We ran HSE06 ΔSCF on r2SCAN geometries on Rh on Ga's site in wurtzite GaN (space group P63mc) (charge +2, atom: Ga with 4 N at 1.92 to 2.02 Å, 3.2 Å from the defect) (remark: such values missed their lab check, which had only other elements) and found that its core-level Ga 2p binding-energy shift (relative to the perfect crystal) is 0.88 eV.
When a Ga atom (with a share of the trapped electrons; neighbours O at 1.90, 1.91, 2.07 and 2.12 Å; nearest metal Ga at 2.60 Å; 1.85 Å from the defect) at an O vacancy holding one H (charge -1; as H on metal; the missing O was bonded to 1 In and 2 Ga; nearest metals Ga at 1.8 Å, Ga at 2.0 Å, In at 2.4 Å, Ga at 2.8 Å and In at 3.1 Å) in In-Ga-O in the amorphous phase (In:Ga at. ratio 2:1) is calculated with HSE06 ΔSCF on r2SCAN geometries (remark: not checked against measurements; a learned potential made the glass; it may ionize in a larger cell; metals trap two of the electrons, and in HSE06 such forms are almost never as stable as charge +1; without the cell's charged background, about 0.2 eV higher per unit of positive charge), the core-level Ga 2p binding-energy shift (relative to its element's mean in the defect-free film) is -0.69 eV.
We ran r2SCAN ΔSCF on a Ga atom (neighbours O at 1.84, 1.87, 1.95 and 2.31 Å; H at 1.67 Å; nearest metal Ga at 3.15 Å; 1.67 Å from the defect) at an O vacancy holding one H (charge +1; as H on metal; the missing O was bonded to 3 Ga; nearest metals Ga at 1.7 Å, Ga at 2.1 Å, Ga at 2.3 Å, Ga at 3.3 Å and Ga at 3.3 Å) in amorphous Ga2O3 (remark: not checked against measurements; a learned potential made the glass; without the cell's charged background, about 0.2 eV higher per unit of positive charge) and found that its core-level Ga 2p binding-energy shift (relative to its element's mean in the defect-free film) is 0.20 eV.
When a Ga atom (neighbours O at 1.84, 1.86 and 1.89 Å; H at 1.52 Å; nearest metal In at 3.05 Å; 1.52 Å from the defect) at an O vacancy with one H 2.2 Å away (charge -1; as H on metal; the missing O was bonded to 2 In and 2 Ga; the metals nearest to the vacant site are In at 1.5 Å, Zn at 1.7 Å, In at 2.3 Å, Ga at 2.8 Å and Ga at 3.7 Å) in In-Ga-Zn oxide (amorphous, 4:2:3 metal atomic ratio) is calculated with LAK ΔSCF on r2SCAN geometries (remark: not checked against measurements; a learned potential made the glass; metals trap two of the electrons, and in HSE06 such forms are almost never as stable as charge +1; without the cell's charged background, about 0.2 eV higher per unit of positive charge), the core-level Ga 2p binding-energy shift (relative to its element's mean in the defect-free film) is -0.07 eV.
We ran r2SCAN ΔSCF on a Ga atom (neighbours O at 1.80, 1.85 and 1.86 Å; H at 1.68 Å; nearest metal Ga at 3.08 Å; 1.68 Å from the defect) at an O vacancy holding two H (charge 0; as two H on metals; the missing O was bonded to 3 Ga; nearest metals Ga at 1.9 Å, Ga at 2.0 Å, Ga at 2.1 Å, Ga at 3.7 Å and Ga at 3.9 Å) in In-Ga-O in the amorphous phase (In:Ga at. ratio 1:5) (remark: not checked against measurements; a learned potential made the glass) and found that its core-level Ga 2p binding-energy shift (relative to its element's mean in the defect-free film) is 0.27 eV.
We ran HSE06 ΔSCF on a Ga atom (bonded to 3 N at 1.93 to 1.99 Å and 1 O at 1.96 Å; bonded to the added O; 0.8 Å into the GaN from the interface at the Ga face (0001) of GaN) at a Ga dangling bond (backed by three N) with added O (charge -1; 0.2 Å into the GaN from the interface at the Ga face (0001) of GaN) in a stack of SiO2 on the polar planes of GaN (remark: atoms' shifts narrowly missed their lab check; one small model of the interface) and found that its core-level Ga 2p binding-energy shift (relative to the same atom without the defect) is 0.13 eV.
When a Ga atom (bonded to 4 O at 1.87 to 1.92 Å; 3.3 Å from the defect's centre; 0.5 Å into the amorphous InGaZnO4 from the interface) at a Ga vacancy with added 2 H (charge +1; 2.0 Å into the amorphous InGaZnO4 from the interface) in a stack of amorphous InGaZnO4 capped with amorphous Al2O3 is calculated with PBEsol ΔSCF on HSE06 geometries (remark: atoms' shifts narrowly missed their lab check; one small model of the interface; includes a wider rearrangement of the stack), the core-level Ga 2p binding-energy shift (relative to the mean line inside the amorphous InGaZnO4 without the defect) is 0.37 eV, the initial-state part of the Ga 2p shift (relative to the mean line inside the amorphous InGaZnO4 without the defect) is 0.24 eV and the final-state (screening) part of the Ga 2p shift (relative to the mean line inside the amorphous InGaZnO4 without the defect) is 0.13 eV.
We ran HSE06 ΔSCF on a Ga atom (bonded to 4 O at 1.79 to 1.92 Å; 2.3 Å from the defect's centre; 2.0 Å into the amorphous InGa3Zn2O8 from the interface) at an O vacancy with added 2 F (charge 0; 2.4 Å into the amorphous InGa3Zn2O8 from the interface) in a stack of amorphous HfO2 on amorphous InGa3Zn2O8 (remark: atoms' shifts narrowly missed their lab check; one small model of the interface) and found that its core-level Ga 2p binding-energy shift (relative to the same atom without the defect) is 0.36 eV.
When a Ga atom (with a share of the trapped electrons; neighbours O at 1.88, 1.89 and 1.92 Å; nearest metal Zn at 2.35 Å; 3.81 Å from the defect) at interstitial H (charge -1; as a hydroxyl; nearest metals Ga at 2.2 Å, Zn at 2.4 Å, Zn at 2.5 Å, Ga at 2.5 Å and Zn at 2.6 Å) in In-Ga-Zn oxide (amorphous, 1:2:1 metal atomic ratio) is calculated with LAK ΔSCF on r2SCAN geometries (remark: not checked against measurements; a learned potential made the glass; metals trap two of the electrons, and in HSE06 such forms are almost never as stable as charge +1; includes a lasting rearrangement of the glass; without the cell's charged background, about 0.2 eV higher per unit of positive charge), the core-level Ga 2p binding-energy shift (relative to its element's mean in the defect-free film) is -1.23 eV.
We ran HSE06 ΔSCF on r2SCAN geometries on a Ga atom (with a share of the trapped electrons; neighbours O at 1.85, 1.90 and 1.95 Å; nearest metal Ga at 2.44 Å; 1.77 Å from the defect) at an O vacancy (charge 0; the missing O was bonded to 2 In and 2 Ga; nearest metals Ga at 1.7 Å, Ga at 1.8 Å, In at 2.0 Å, In at 2.4 Å and In at 3.5 Å) in In-Ga-Zn oxide (amorphous, 3:2:1 metal atomic ratio) (remark: not checked against measurements; a learned potential made the glass; includes a lasting rearrangement of the glass) and found that its core-level Ga 2p binding-energy shift (relative to its element's mean in the defect-free film) is -0.03 eV.
When a Ga atom (with a share of the trapped electrons; neighbours O at 1.90, 1.94 and 1.95 Å; nearest metal Zn at 2.49 Å; 1.61 Å from the defect) at an O vacancy with one H 3.6 Å away (charge -1; as H on metal; the missing O was bonded to 3 In and 1 Ga; the metals nearest to the vacant site are Zn at 1.5 Å, Ga at 1.6 Å, In at 2.5 Å, Zn at 2.8 Å and Zn at 3.5 Å) in In-Ga-Zn oxide (amorphous, 3:1:2 metal atomic ratio) is calculated with LAK ΔSCF on r2SCAN geometries (remark: not checked against measurements; a learned potential made the glass; it may ionize in a larger cell; metals trap two of the electrons, and in HSE06 such forms are almost never as stable as charge +1; without the cell's charged background, about 0.2 eV higher per unit of positive charge), the core-level Ga 2p binding-energy shift (relative to its element's mean in the defect-free film) is -0.51 eV.
When a Ga atom (bonded to 3 N at 1.87 Å; 2.4 Å from the defect's centre; 4.3 Å into the Al0.25Ga0.75N from the interface at the Ga face (0001) of GaN) at an N vacancy (charge +3; 3.5 Å into the Al0.25Ga0.75N from the interface at the Ga face (0001) of GaN) in a stack of pseudomorphic Al0.25Ga0.75N/GaN(0001) is calculated with HSE06 ΔSCF (remark: atoms' shifts narrowly missed their lab check; one small model of the interface; the alloy is an ordered stand-in), the core-level Ga 2p binding-energy shift (relative to the same atom without the defect) is 1.91 eV.
We ran r2SCAN ΔSCF on rhodium incorporated on the gallium sublattice (RhGa) in ZB GaAs (charge +2, atom: Ga with 4 As at 2.44 to 2.52 Å, 4.0 Å from the defect) (remark: such values missed their lab check, which had only other elements; one k-point can split like atoms by about 0.3 eV) and found that its core-level Ga 2p binding-energy shift (relative to the perfect crystal) is 0.34 eV, its initial-state part of the Ga 2p shift (relative to the perfect crystal) is 0.40 eV and its final-state (screening) part of the Ga 2p shift (relative to the perfect crystal) is -0.06 eV.
We ran PBEsol ΔSCF on r2SCAN geometries on a Tc-on-Ga substitution in cubic GaP (charge 0, atom: Ga with 4 P at 2.36 to 2.38 Å, 3.9 Å from the defect) (remark: such values missed their lab check, which had only other elements; one k-point can split like atoms by about 0.3 eV) and found that its core-level Ga 2p binding-energy shift (relative to the perfect crystal) is -0.12 eV.
When a Ga atom (neighbours O at 1.83, 1.84 and 1.95 Å; H at 1.52 Å; nearest metal In at 3.11 Å; 1.52 Å from the defect) at an O vacancy holding two H (charge 0; as two H on metals; the missing O was bonded to 2 In and 2 Ga; nearest metals Ga at 2.2 Å, In at 2.3 Å, In at 2.4 Å, Ga at 2.5 Å and In at 3.4 Å) in amorphous In-Ga-Zn oxide (In:Ga:Zn = 2:3:1) is calculated with r2SCAN ΔSCF (remark: not checked against measurements; a learned potential made the glass), the core-level Ga 2p binding-energy shift (relative to its element's mean in the defect-free film) is -0.07 eV.
When a Ga atom (bonded to 2 O at 1.85 to 1.88 Å and 2 As at 2.43 to 2.44 Å; 1.9 Å from the defect's centre; 1.0 Å into the In0.5Ga0.5As from the interface) at an O vacancy (charge 0; at the interface) in a stack of overlayer of Al2O3 on (001)-oriented In0.5Ga0.5As terminated by cations is calculated with HSE06 ΔSCF (remark: atoms' shifts narrowly missed their lab check; one small model of the interface; the alloy is an ordered stand-in; includes a wider rearrangement of the stack; its carriers may lie in a trap of the stack's own; atoms move off their sites), the core-level Ga 2p binding-energy shift (relative to the mean line inside the In0.5Ga0.5As without the defect) is -0.63 eV.
When a Ga atom (with a share of the trapped electrons; neighbours O at 1.89, 1.90 and 2.06 Å; nearest metal Ga at 2.43 Å; 1.8 Å from the defect) at an O vacancy (charge 0; the missing O was bonded to 3 Ga; nearest metals Ga at 1.3 Å, Ga at 1.8 Å, Ga at 2.9 Å, Zn at 3.4 Å and Ga at 3.5 Å) in amorphous Ga-Zn oxide (Ga:Zn = 2:1) is calculated with HSE06 ΔSCF on r2SCAN geometries (remark: not checked against measurements; a learned potential made the glass; includes a lasting rearrangement of the glass), the core-level Ga 2p binding-energy shift (relative to its element's mean in the defect-free film) is -0.53 eV.
When a Ga atom (neighbours O at 1.85, 1.93, 2.02 and 2.14 Å; H at 1.60 Å; nearest metal Zn at 2.77 Å; 1.6 Å from the defect) at an O vacancy with one H 3.7 Å away (charge -1; as H on metal; the missing O was bonded to 1 Ga and 3 Zn; the metals nearest to the vacant site are Ga at 1.3 Å, Ga at 1.7 Å, Zn at 2.3 Å, Zn at 3.3 Å and Zn at 3.4 Å) in amorphous In-Ga-Zn oxide (In:Ga:Zn = 1:3:6) is calculated with HSE06 ΔSCF on r2SCAN geometries (remark: not checked against measurements; a learned potential made the glass; metals trap two of the electrons, and in HSE06 such forms are almost never as stable as charge +1; without the cell's charged background, about 0.2 eV higher per unit of positive charge), the core-level Ga 2p binding-energy shift (relative to its element's mean in the defect-free film) is 0.08 eV.
When a Ga atom (neighbours O at 1.83, 1.85 and 1.87 Å; H at 1.61 Å; nearest metal Zn at 2.97 Å; 1.61 Å from the defect) at an O vacancy holding one H (charge -1; as H on metal; the missing O was bonded to 1 In, 1 Ga and 2 Zn; nearest metals Ga at 1.9 Å, Zn at 2.1 Å, In at 2.4 Å, Zn at 2.6 Å and In at 3.3 Å) in amorphous In-Ga-Zn oxide (In:Ga:Zn = 1:1:4) is calculated with r2SCAN ΔSCF (remark: not checked against measurements; a learned potential made the glass; it may ionize in a larger cell; metals trap two of the electrons, and in HSE06 such forms are almost never as stable as charge +1; without the cell's charged background, about 0.2 eV higher per unit of positive charge), the core-level Ga 2p binding-energy shift (relative to its element's mean in the defect-free film) is 0.20 eV.
When a Ga atom (neighbours O at 1.86, 1.86, 1.86 and 1.97 Å; nearest metal Ga at 2.83 Å; 3.33 Å from the defect) at an O vacancy (charge +2; the missing O was bonded to 1 Ga and 3 Zn; nearest metals Zn at 1.7 Å, Zn at 2.4 Å, Ga at 2.4 Å, Zn at 3.0 Å and Ga at 3.3 Å) in amorphous In-Ga-Zn oxide (In:Ga:Zn = 1:1:2) is calculated with LAK ΔSCF on r2SCAN geometries (remark: not checked against measurements; a learned potential made the glass; includes a lasting rearrangement of the glass; without the cell's charged background, about 0.2 eV higher per unit of positive charge), the core-level Ga 2p binding-energy shift (relative to its element's mean in the defect-free film) is 0.47 eV.
When a Ga atom (with a share of the trapped electrons; neighbours O at 1.87, 1.92 and 2.12 Å; nearest metal Ga at 2.59 Å; 4.32 Å from the defect) at interstitial H (charge -1; as a hydroxyl; nearest metals Zn at 2.2 Å, Zn at 2.4 Å, Ga at 2.5 Å, Ga at 3.0 Å and Ga at 3.0 Å) in Ga-Zn-O in the amorphous phase (Ga:Zn at. ratio 1:1) is calculated with r2SCAN ΔSCF (remark: not checked against measurements; a learned potential made the glass; metals trap two of the electrons; includes a lasting rearrangement of the glass; without the cell's charged background, about 0.2 eV higher per unit of positive charge), the core-level Ga 2p binding-energy shift (relative to its element's mean in the defect-free film) is 0.06 eV.
When a Ga atom (with a share of the trapped electrons; neighbours O at 1.85, 1.89 and 2.00 Å; nearest metal Ga at 2.56 Å; 1.57 Å from the defect) at an O vacancy (charge 0; the missing O was bonded to 1 In, 2 Ga and 1 Zn; nearest metals Ga at 1.6 Å, Ga at 1.6 Å, In at 2.2 Å, Zn at 2.4 Å and In at 3.7 Å) in In-Ga-Zn oxide (amorphous, 2:1:1 metal atomic ratio) is calculated with HSE06 ΔSCF on r2SCAN geometries (remark: not checked against measurements; a learned potential made the glass), the core-level Ga 2p binding-energy shift (relative to its element's mean in the defect-free film) is 0.04 eV.
We ran LAK ΔSCF on r2SCAN geometries on a Ga atom (neighbours O at 1.84, 1.85 and 1.87 Å; H at 1.65 Å; nearest metal Ga at 2.98 Å; 1.65 Å from the defect) at an O vacancy holding two H (charge 0; as two H on metals; the missing O was bonded to 3 Ga; nearest metals Ga at 1.6 Å, Ga at 2.1 Å, Ga at 2.4 Å, In at 3.3 Å and Ga at 3.4 Å) in In-Ga-O in the amorphous phase (In:Ga at. ratio 1:1) (remark: not checked against measurements; a learned potential made the glass; includes a lasting rearrangement of the glass) and found that its core-level Ga 2p binding-energy shift (relative to its element's mean in the defect-free film) is 0.23 eV.
When a Ga atom (bonded to 4 N at 1.94 to 1.97 Å; 3.6 Å from the defect's centre; 4.0 Å into the GaN from the interface at the N face (000-1) of GaN) at interstitial H (charge +1; 5.2 Å into the GaN from the interface at the N face (000-1) of GaN) in a stack of Si3N4 on the polar faces of GaN is calculated with r2SCAN ΔSCF on HSE06 geometries (remark: atoms' shifts narrowly missed their lab check; one small model of the interface), the core-level Ga 2p binding-energy shift (relative to the same atom without the defect) is 0.39 eV.